{"formula": "gaseous ZrHF2⁺", "case": "singlet, cation of: difluorohydridozirconium", "xc": "ωB97X-D3(BJ)", "Zr–H separation [Å]": 1.791, "Zr(center)–F(ligand) distance [Å]": 1.833, "bond angle ∠(F–Zr–F) [°]": 110, "F–Zr–H angle [°]": 105}
{"formula": "gaseous ZrHCl3⁻", "case": "doublet, anion of: trichlorohydridozirconium", "xc": "ωB97X-D3(BJ)", "Zr–H separation [Å]": 1.882, "shortest distance from the central zirconium atom to a ligand chlorine atom [Å]": 2.427, "largest Zr–Cl separation between centre and ligand [Å]": 2.439, "smallest angle between two Zr–Cl bonds at the same Zr atom [°]": 105, "maximum bond angle θ(Cl-Zr-Cl) [°]": 131, "smallest Cl–Zr–H bond angle [°]": 97}
{"formula": "gaseous ZrH2", "case": "name: zirconium dihydride", "xc": "ωB97X-D3(BJ)", "Zr(center)–H(ligand) distance [Å]": 1.871, "bond angle ∠(H–Zr–H) [°]": 121}